Computed values

Al_3 on single-layer MoSe2 (putative global minimum, unreacted with the surface) was studied in DFT-PBEsol (remark: the same calculation in r2SCAN+rVV10 missed its lab check; the program warned about an electronic state), where its per-atom dissociation energy of the supported cluster into isolated adatoms equals 0.41 eV, its adatom detachment energy (one atom, final state an isolated adatom) equals 0.72 eV, its ΔE per atom relative to bulk metal equals 1.86 eV and its per-atom atomisation energy of the adsorbed cluster into gas-phase atoms, leaving the clean slab equals 1.95 eV.
a cluster of 4 Bi atoms on the clean β-Si3N4(0001) surface (putative global minimum, unreacted with the surface) was studied in DFT-PBEsol (remark: the same calculation in r2SCAN+rVV10 missed its lab check; the surface is metastable, as it has a lower form), where its per-atom dissociation energy of the supported cluster into isolated adatoms equals 0.82 eV, its adatom detachment energy (one atom, final state an isolated adatom) equals 0.96 eV, its per-atom atomisation energy of the adsorbed cluster into gas-phase atoms, leaving the clean slab equals 3.89 eV and its dissociation energy into adsorbed 2-atom and 2-atom clusters equals 0.79 eV.
Within HSE06+D3(BJ)//r2SCAN+rVV10, a 2-atom Ru cluster on α-cristobalite SiO2(101) with 2.4 OSiMe3 and 2.4 OH per nm² (lowest form found, unreacted with the surface) (remark: the same calculation in r2SCAN+rVV10 missed its lab check; may include a change of the surface itself; an atom lies within the surface; rests on an intact structure that is metastable against reacting with the surface; the flat form isn't level) is found to have a per-atom dissociation energy of the supported cluster into isolated adatoms of 0.90 eV, an adatom detachment energy (one atom, final state an isolated adatom) of 1.81 eV and a per-atom atomisation energy of the adsorbed cluster into gas-phase atoms, leaving the clean slab of 1.64 eV.
a 2-atom Sn cluster adsorbed on H-passivated Si(100)-2×1, one H bonded to every dimer atom (putative global minimum, unreacted with the surface) was studied in DFT-PBEsol (remark: the same calculation in r2SCAN+rVV10 missed its lab check; the intact adatom is only metastable; rests on an intact structure that is metastable against reacting with the surface; the flat form isn't level), where its per-atom dissociation energy of the supported cluster into isolated adatoms equals 0.59 eV and its adatom detachment energy (one atom, final state an isolated adatom) equals 1.18 eV.
Bi ad-cluster of 3 atoms on Pt(111) (putative global minimum, unreacted with the surface) was studied in RPBE (remark: the same calculation in r2SCAN+rVV10 missed its lab check; a larger cell may hold a lower, longer shape), where its per-atom dissociation energy of the supported cluster into isolated adatoms equals -0.33 eV, its adatom detachment energy (one atom, final state an isolated adatom) equals -0.60 eV and its per-atom atomisation energy of the adsorbed cluster into gas-phase atoms, leaving the clean slab equals 3.51 eV.
W_3 on Ru(0001) with every fcc hollow filled by H (most stable isomer identified, with any surface reaction) was studied in r2SCAN+rVV10 (remark: this method missed its lab check; it reacts with the surface, and a lower structure may well be missing), where its per-atom dissociation energy of the supported cluster into isolated adatoms equals 1.32 eV.
Within HSE06+D3(BJ)//r2SCAN+rVV10, a 2-atom Zn cluster on hydroxylated monoclinic HfO2(-111), with 2.3 terminal OH and 2.3 bridging OH per nm² (lowest form found, unreacted with the surface) (remark: the same calculation in r2SCAN+rVV10 missed its lab check) is found to have a per-atom dissociation energy of the supported cluster into isolated adatoms of 0.02 eV, an adatom detachment energy (one atom, final state an isolated adatom) of 0.03 eV and a per-atom atomisation energy of the adsorbed cluster into gas-phase atoms, leaving the clean slab of 0.43 eV.
Mg_6 on clean TaC(100) (putative global minimum, unreacted with the surface) was studied in DFT-PBEsol (remark: the same calculation in r2SCAN+rVV10 missed its lab check; a larger cell may hold a lower, longer shape), where its per-atom dissociation energy of the supported cluster into isolated adatoms equals 0.67 eV, its adatom detachment energy (one atom, final state an isolated adatom) equals 1.17 eV, its ΔE per atom relative to bulk metal equals -0.16 eV, its per-atom atomisation energy of the adsorbed cluster into gas-phase atoms, leaving the clean slab equals 1.88 eV, its dissociation energy into adsorbed 4-atom and 2-atom clusters equals 1.06 eV and its dissociation energy into adsorbed 3-atom and 3-atom clusters equals 1.21 eV.
Within RPBE, a 4-atom Ti cluster on bare NiAl(110) (lowest form found, unreacted with the surface) (remark: the same calculation in r2SCAN+rVV10 missed its lab check) is found to have a per-atom dissociation energy of the supported cluster into isolated adatoms of 0.45 eV, an adatom detachment energy (one atom, final state an isolated adatom) of 0.68 eV, a ΔE per atom relative to bulk metal of 0.77 eV, a per-atom atomisation energy of the adsorbed cluster into gas-phase atoms, leaving the clean slab of 4.05 eV and a dissociation energy into adsorbed 2-atom and 2-atom clusters of 1.31 eV.
Within HSE06+D3(BJ)//r2SCAN+rVV10, Re_2 on clean GaAs(110) (putative global minimum, unreacted with the surface) (remark: the same calculation in r2SCAN+rVV10 missed its lab check; may include a change of the surface itself; an atom lies within the surface; rests on an intact structure that is metastable against reacting with the surface; the flat form isn't level) is found to have a per-atom dissociation energy of the supported cluster into isolated adatoms of 0.71 eV, an adatom detachment energy (one atom, final state an isolated adatom) of 1.42 eV and a per-atom atomisation energy of the adsorbed cluster into gas-phase atoms, leaving the clean slab of 4.16 eV.
Within DFT-PBEsol, Fe_2 cluster on the bare buckled-dimer Ge(100) surface in its p(2×2) cell (most stable isomer identified, with any surface reaction) (remark: the same calculation in r2SCAN+rVV10 missed its lab check; may include a change of the surface itself; an atom lies within the surface; includes the cost of raising sunken adatoms to the surface; it reacts with the surface, and a lower structure may well be missing) is found to have a per-atom dissociation energy of the supported cluster into isolated adatoms of -0.60 eV.
Within DFT-PBEsol, Sn_5 on single-layer MoTe2 (putative global minimum, unreacted with the surface) (remark: the same calculation in r2SCAN+rVV10 missed its lab check) is found to have a per-atom dissociation energy of the supported cluster into isolated adatoms of 1.56 eV, an adatom detachment energy (one atom, final state an isolated adatom) of 2.07 eV and a dissociation energy into adsorbed 3-atom and 2-atom clusters of 2.25 eV.
the Ir_3 cluster on W(110) with a 1/2 ML (2×1) O overlayer in threefold hollows (most stable isomer identified, with any surface reaction) was studied in RPBE (remark: the same calculation in r2SCAN+rVV10 missed its lab check; may include a change of the surface itself; it reacts with the surface, and a lower structure may well be missing), where its per-atom dissociation energy of the supported cluster into isolated adatoms equals -0.05 eV.
Within DFT-PBEsol, a cluster of 6 palladium atoms on an octahedrally coordinated (1T) HfS2 monolayer (putative global minimum, unreacted with the surface) (remark: the same calculation in r2SCAN+rVV10 missed its lab check; a larger cell may hold a lower, longer shape) is found to have a per-atom dissociation energy of the supported cluster into isolated adatoms of -0.37 eV, an adatom detachment energy (one atom, final state an isolated adatom) of -0.63 eV, a ΔE per atom relative to bulk metal of 0.78 eV, a per-atom atomisation energy of the adsorbed cluster into gas-phase atoms, leaving the clean slab of 3.67 eV and a dissociation energy into adsorbed 3-atom and 3-atom clusters of -0.67 eV.
Zn ad-cluster of 2 atoms on Rh(111) (putative global minimum, unreacted with the surface) was studied in DFT-PBEsol (remark: the same calculation in r2SCAN+rVV10 missed its lab check), where its per-atom dissociation energy of the supported cluster into isolated adatoms equals 0.03 eV, its adatom detachment energy (one atom, final state an isolated adatom) equals 0.07 eV, its ΔE per atom relative to bulk metal equals -0.45 eV and its per-atom atomisation energy of the adsorbed cluster into gas-phase atoms, leaving the clean slab equals 2.04 eV.
Within RPBE, Ti_5 on bare CoSi2(111) terminated by a Si-Co-Si trilayer (putative global minimum, unreacted with the surface) (remark: the same calculation in r2SCAN+rVV10 missed its lab check; a larger cell may hold a lower, longer shape; the flat form may be barely stable, or a saddle; the flat form isn't level) is found to have a per-atom dissociation energy of the supported cluster into isolated adatoms of -1.12 eV, an adatom detachment energy (one atom, final state an isolated adatom) of -2.03 eV, a ΔE per atom relative to bulk metal of -0.07 eV and a per-atom atomisation energy of the adsorbed cluster into gas-phase atoms, leaving the clean slab of 4.88 eV.
Within DFT-PBEsol, Sn2/4H-SiC(0001):H (one H on each top-layer Si) (putative global minimum, unreacted with the surface) (remark: the same calculation in r2SCAN+rVV10 missed its lab check) is found to have a per-atom dissociation energy of the supported cluster into isolated adatoms of 1.02 eV and an adatom detachment energy (one atom, final state an isolated adatom) of 2.05 eV.
Within DFT-PBEsol, Zn ad-cluster of 2 atoms on Cu(111) (putative global minimum, unreacted with the surface) (remark: the same calculation in r2SCAN+rVV10 missed its lab check) is found to have a per-atom dissociation energy of the supported cluster into isolated adatoms of 0.00 eV, an adatom detachment energy (one atom, final state an isolated adatom) of 0.00 eV, a ΔE per atom relative to bulk metal of 0.17 eV and a per-atom atomisation energy of the adsorbed cluster into gas-phase atoms, leaving the clean slab of 1.41 eV.
Within DFT-PBEsol, Au_3 on clean RuAl(110) (putative global minimum, unreacted with the surface) (remark: the same calculation in r2SCAN+rVV10 missed its lab check) is found to have a per-atom dissociation energy of the supported cluster into isolated adatoms of 0.16 eV, an adatom detachment energy (one atom, final state an isolated adatom) of 0.26 eV, a ΔE per atom relative to bulk metal of -0.04 eV and a per-atom atomisation energy of the adsorbed cluster into gas-phase atoms, leaving the clean slab of 3.78 eV.
a cluster of 3 iron atoms on an octahedrally coordinated (1T) PtSe2 monolayer (putative global minimum, unreacted with the surface) was studied in rev-vdW-DF2 (remark: the same calculation in r2SCAN+rVV10 missed its lab check; rests on an intact structure that is metastable against reacting with the surface), where its per-atom dissociation energy of the supported cluster into isolated adatoms equals 0.53 eV, its ΔE per atom relative to bulk metal equals 2.16 eV and its per-atom atomisation energy of the adsorbed cluster into gas-phase atoms, leaving the clean slab equals 2.87 eV.
Within r2SCAN+rVV10, a 5-atom Fe cluster on bare WC(0001), ending in W (lowest form found, unreacted with the surface) (remark: this method missed its lab check) is found to have a per-atom dissociation energy of the supported cluster into isolated adatoms of 0.21 eV, an adatom detachment energy (one atom, final state an isolated adatom) of 0.28 eV, a ΔE per atom relative to bulk metal of 0.37 eV, a per-atom atomisation energy of the adsorbed cluster into gas-phase atoms, leaving the clean slab of 4.52 eV and a dissociation energy into adsorbed 3-atom and 2-atom clusters of 0.47 eV.
a 6-atom Al cluster on bare C54-TiSi2(001) (lowest form found, unreacted with the surface) was studied in RPBE (remark: the same calculation in r2SCAN+rVV10 missed its lab check; a larger cell may hold a lower, longer shape; rests on an intact structure that is metastable against reacting with the surface; the thin slab distorts; the surface is metastable, as it has a lower form), where its per-atom dissociation energy of the supported cluster into isolated adatoms equals 0.43 eV and its adatom detachment energy (one atom, final state an isolated adatom) equals 0.54 eV.
Bi ad-cluster of 3 atoms on Al(111) (putative global minimum, unreacted with the surface) was studied in RPBE (remark: the same calculation in r2SCAN+rVV10 missed its lab check), where its per-atom dissociation energy of the supported cluster into isolated adatoms equals -0.14 eV, its adatom detachment energy (one atom, final state an isolated adatom) equals -0.19 eV and its per-atom atomisation energy of the adsorbed cluster into gas-phase atoms, leaving the clean slab equals 2.38 eV.
Within DFT-PBEsol, a 2-atom Sb cluster on TiN(111), with a full layer of O in the places of the next N (lowest form found, unreacted with the surface) (remark: the same calculation in r2SCAN+rVV10 missed its lab check; an idealized termination) is found to have a per-atom dissociation energy of the supported cluster into isolated adatoms of 0.94 eV, an adatom detachment energy (one atom, final state an isolated adatom) of 1.88 eV and a per-atom atomisation energy of the adsorbed cluster into gas-phase atoms, leaving the clean slab of 1.98 eV.